First-principles data

Formula  Symmetry  System  Functional  Remark  Electron effective mass m* [mₑ]  lab value
Y₂ScInN₄  P4mm, No. 99  -  PBEsol  -  0.21  -
zinc blende ZnS  -  pressure: 1.5 GPa  PW91  -  0.18  ZnS (zincblende, F-43m) at ambient pressure: electron mass 0.34 m_e (average mass at zone centre)
CaCdC₂O₆  R3̄, No. 148  -  PBE  -  0.86  -
SrFI  P4/nmm  on the lattice of BaFI  rev-vdW-DF2  -  0.29  -
O3-NaScO₂  R3̄m, No. 166  -1% equibiaxial strain in (0001)  PBEsol  -  1.07  -
Al₃AsSb₂  P3m1, No. 156  -3% uniaxial strain parallel to [0001]  WC  -  0.11  -
ordered Ga₀.₇₅Al₀.₂₅Sb  P4̄3m, No. 215  -  GLLB-SC  doubtful  0.04  -
antifluorite Na₂Se  -  pressure: 2 GPa  LDA  -  0.22  -